DFT results

| Compound | Symmetry | Case | Functional | Remark | Substitution energy E_sub [eV] |
|---|---|---|---|---|---|
| double perovskite Ba2ScNbO6 | - | La substitutional on Sc, 1 in 4 | r2SCAN | doubtful | 2.28 |
| Mo1 Pt1 Se3 Te1 | P3m1, trigonal | As substitutional on Te, 1 in 4 | PET-MAD-S 1.6 (machine-learned potential) | doubtful: it includes the strain energy of another functional's geometry | 0.34 |
| InGa3Se3S | P3m1 | Hg substituting for In, 1 in 4 | PBE+D3(BJ) | - | 1.27 |
| Hf1 Rh3 | Pm-3m, cubic | Zr substitutional on Hf, 1 in 8 | r2SCAN | - | 0.21 |
| SrMgF4 (strontium magnesium tetrafluoride) | Cmc21, orthorhombic | Li substitutional on Mg, 1 in 4 | PBE | - | 5.31 |
| Ga3AlP4 | Amm2 | Sn substituting for Ga (site 2 of 2), 1 in 12 | PBE | - | 1.76 |
| CaCuO2 | P4/mmm | Bi substituting for Cu, 1 in 8 | PBEsol | - | 0.74 |
| Al1 Ga2 In1 O6 | R3, rhombohedral | Hg substitutional on Al, 1 in 4 | MACE-MPA-0 (machine-learned potential) | - | 7.92 |
| HfTa3C4 | Pm-3m | N substituting for C (next to 6 Ta), 1 in 16 | r2SCAN | doubtful | -1.09 |
| Ba5Si3 | P4/ncc | La substituting for Ba (13-fold site), 1 in 20 | SevenNet-0 (machine-learned potential) | - | -0.03 |
| Al2 As1 Sb1 | P3m1, trigonal | Sn substitutional on As, 1 in 9 | LAK | doubtful: it includes the strain energy of another functional's geometry | 2.10 |
| N5 Ti4 Zr1 | R-3m, rhombohedral | O substitutional on N (site 1 of 3), 1 in 20 | MACE-MPA-0 (machine-learned potential) | - | -1.66 |
| C3 Nb2 Ta1 | P2/m, monoclinic | Ti substitutional on Ta, 1 in 4 | PBEsol | - | -0.70 |
| InP (indium monophosphide) | - | Pb substitutional on In, 1 in 27 | SevenNet-l3i5 (machine-learned potential) | - | 0.96 |
| Cd1 In4 O8 Zn1 | I-4m2, tetragonal | H substitutional on O (next to 3 In and 1 Zn), 1 in 16 | PBEsol+D3(BJ) | doubtful: it includes the strain energy of another functional's geometry | 4.24 |
| La1 Pt2 Si2 | Cmme, orthorhombic | Ga substitutional on Si (5-fold site), 1 in 12 | PBEsol | - | 0.43 |